Calculated properties

formula & symmetry & case & functional & result \\
\hline
Co$_{3}$Cu & P$\bar{6}$m2, No. 187 & - & vdW-DF-cx & density of states within about 0.4 eV of the Fermi level 0.999 states/eV per atom; spin polarisation near the Fermi level -47.62 %; largest spin moment on one atom 1.501 μB \\
hcp Li & P6$_{3}$/mmc, No. 194 & - & DFT (LDA) & density of states within about 0.4 eV of the Fermi level 0.474 states/eV per atom \\
delta-HfN & - & neutral Hf vacancy, 32-site supercell & DFT (LDA) & density of states within about 0.4 eV of the Fermi level 0.290 states/eV per atom \\
Ru5GeSi4 & R-3m & Al substituting for Si (8-fold site), 8.33% Al & DFT-PBE & density of states within about 0.4 eV of the Fermi level 0.192 states/eV per atom \\